DFT results

At the HSE level, Hf on In's site next to Zn on Ga's site in InGaZnO4 (P2/m) (an ordered alloy) shows a net spin moment (charge +1) of 1 μB and a net spin moment (charge 0) of 0 μB.
According to r2SCAN+rVV10, a Cs2P3(111) slab (Fmmm) (terminated by Cs over P, Cs and P) has a tensile surface stress averaged over directions of 0.2 N/m.
At the r2SCAN+rVV10 with HSE06 band edges level, Mn on Mo's site in 2H-MoS2 (P63/mmc) shows a unpaired electrons (charge +1) of 0.00, a unpaired electrons (charge 0) of 1, a unpaired electrons (charge -1) of 2 and a unpaired electrons (charge -2) of 3.
According to r²SCAN, a (100)-oriented surface of iron ditelluride (FeTe2) (Pa-3) (terminated by Te over Fe) has a tensile surface stress averaged over directions of 0.7 N/m.